crystal & symmetry & case & functional & electron affinity [eV] \\
\hline
(100) FrK$_2$NbO$_4$ surface & I$\bar{4}$2m & slab thickness = 6.5 Å & hybrid DFT (HSE06) & 1.54 \\
FrLiZnPo2 & I-4m2 & (100) surface, 6.8 Å film & SG4 & 3.00 \\
(100) Cs$_2$PbBr$_4$ surface & C2/m & slab thickness = 18.7 Å & hybrid DFT (HSE06) & 2.23 \\
(100) In$_3$Ga$_2$As$_2$Sb$_3$ surface & I$\bar{4}$m2 & slab thickness = 8.7 Å & SOGGA & 4.10 \\
KLiO & Cmce & (001) surface, 12.8 Å film & HSEsol & 1.74 \\
Cs2KIrF6 & Fm-3m & (110) surface, 12.8 Å film & optPBE-vdW & 2.46 \\
Pb$_3$SnSe$_4$ & - & (110)-oriented film, parent-cubic {100} orientation, thickness of about 12 Å, with replacement of the outermost tin by zinc & DFT (r2SCAN) & 3.36 \\
(010) IrSbP surface & P2$_1$/c & slab thickness = 6.2 Å & sX-LDA & 4.68 \\
MgCd3ZnTe5 & R3m & (11-20) surface, 9.0 Å film & DFT (r2SCAN) & 3.54 \\
(11$\bar{2}$0) InGaPSb surface & P3m1 & slab thickness = 4.2 Å & PBEsol+D3(BJ) & 3.90 \\
Ca3Al2O6 & I4/mmm & (101) surface, 7.2 Å film & DFT (PBEsol) & 2.21 \\
scandium orthotantalate & P2/m & 2D sheet, number of layers: 1 & rVV10 & 4.68 \\